First-principles data

Hf5TaC6 [C2/m] by r²SCAN => volume 12.2 Å³ per atom
Sr<sub>2</sub>Ba<sub>2</sub>SeTe<sub>3</sub> [Cmmm, no. 65] by r²SCAN => volume 39.2 Å³ per atom
Ac<sub>4</sub>Mg<sub>4</sub>Ge<sub>4</sub>I<sub>3</sub>Br [Pm, no. 6] by rev-vdW-DF2 => volume 32.9 Å³ per atom
LiMgCdScTe4 [C2] by PET-OMat-S (machine-learned potential) => volume 34.8 Å³ per atom
BiScSr<sub>2</sub>O<sub>6</sub> [R-3, no. 148] by GGA-PBEsol => volume 13.7 Å³ per atom
Mo<sub>3</sub>As [Pm-3n, no. 223] by SG4 => volume 14.8 Å³ per atom
Cu<sub>2</sub>Pt<sub>3</sub> [P4/m, no. 83] by MEAM (force field) => volume 13.9 Å³ per atom
AlSc<sub>3</sub>O [Pmmm, no. 47] by r²SCAN => volume 17.1 Å³ per atom